Calculated properties

a-InGaZnO4 model prepared by cooling at 3 K/ps, Zn atom (bonded to 4 O; 3.87 Å from the defect) at an O vacancy (charge +2; the missing O was bonded to 1 In, 1 Ga and 2 Zn; nearest metals Zn at 2.1 Å, In at 2.2 Å, Zn at 2.3 Å, Ga at 2.6 Å and Ga at 3.6 Å)
functional: LAK on r2SCAN geometries
remark: such values missed their lab check; a learned potential made the glass; includes a lasting rearrangement of the glass
⁶⁷Zn quadrupolar coupling constant C_Q: -20.4 MHz